Calculated properties

rhombohedral Mo2GaC in R3m, point defect Mn_Mo (site 1 of 2), 12.5% Mn by PBEsol+DMFT => maximum PM-phase persistent d-shell moment 2.304 Bohr magnetons, largest instantaneous d-electron local moment 2.797 Bohr magnetons
hexagonal ordered MnAs0.5Sb0.5 in P-6m2, point defect Bi_Sb, 11.1% Bi by PBEsol+DMFT => maximum PM-phase persistent d-shell moment 2.745 Bohr magnetons, largest instantaneous d-electron local moment 3.074 Bohr magnetons
tetragonal Ni8Ge in I4/mmm by PBEsol+DMFT => maximum PM-phase persistent d-shell moment 0.222 Bohr magnetons, largest instantaneous d-electron local moment 1.028 Bohr magnetons
Ni3CuS8 in R-3 by PBEsol+DMFT => maximum PM-phase persistent d-shell moment 0.391 Bohr magnetons, largest instantaneous d-electron local moment 1.129 Bohr magnetons
tetragonal Sc4TiIn5(101) surface in P4/mmm, 9.3 Å film by PBEsol+DMFT => maximum PM-phase persistent d-shell moment 0.464 Bohr magnetons, largest instantaneous d-electron local moment 1.727 Bohr magnetons, quasiparticle mass enhancement 1/Z 1.073
orthorhombic La2Cu2O5 in Pbam, point defect Na_La, 1 in 8 by PBEsol+DMFT => maximum PM-phase persistent d-shell moment 0.369 Bohr magnetons, largest instantaneous d-electron local moment 0.879 Bohr magnetons
orthorhombic Ca2Ga2O5 in Ima2, point defect Co_Ga (4-fold site), 12.5% Co by PBEsol+DMFT => maximum PM-phase persistent d-shell moment 3.686 Bohr magnetons, largest instantaneous d-electron local moment 3.723 Bohr magnetons
trigonal KNiRhCl6 in P312 by PBEsol+DMFT => maximum PM-phase persistent d-shell moment 1.877 Bohr magnetons, largest instantaneous d-electron local moment 1.911 Bohr magnetons